Simulation summary

Ag1 Mo3 Nb1 Ta1 (Cmm2) was studied in PET-MAD-S 1.6 (machine-learned potential), where its enthalpy of formation equals 0.1 eV/atom. hcp ruthenium metal (uniaxial strain ε = +3% along [11-20]) was studied in DFT-r2SCAN, where its density of states within about 0.2 eV of the Fermi energy equals 0.788 states/eV per atom, its mean Fermi velocity ⟨v_F⟩ equals 6.614 10⁵ m/s, its strain energy equals 17.82 meV/atom and its uniaxial normal stress (compression negative) equals 13.59 GPa. Within DFT-r2SCAN, PtRh (R-3m) is found to have a mass density of 17.04 g cm⁻³, an avg. NN distance r_NN of 2.736 Å, a unit-cell edge length a of 2.741 Å, a cell parameter along the c axis of 13.39 Å and an avg. NN distance at the Rh site (12 neighbors) of 2.738 Å. Within DFT-HSE06, Hf3 S1 (R-3c) (lattice fixed to that of Ti3S) (remark: without LO-TO splitting) is found to have a highest Γ-point phonon frequency of 573 cm^-1. AgInAt4 (I-4) was studied in r2SCAN+D4, where its CBM effective mass equals 0.27 m_0. Mo1 Nb1 W8 (P-1) was studied in DFT-r2SCAN, where its lowest zone-centre optic mode frequency (negative when imaginary) equals 138.3 cm^-1. NbAsS (Immm) (on the lattice of NbPS) was studied in DFT-r2SCAN, where its density of states within about 0.2 eV of the Fermi energy equals 0.643 states/eV per atom. Al1 Cu2 S3 Sc1 Se1 (P1) was studied in DFT-r2SCAN, where its mass density equals 3.823 g cm⁻³, its avg. NN distance r_NN equals 2.311 Å, its unit-cell edge length a equals 5.356 Å, its cell parameter along the b axis equals 5.456 Å, its cell parameter along the c axis equals 6.677 Å and its avg. NN distance at the Sc site (4 neighbors) equals 2.486 Å.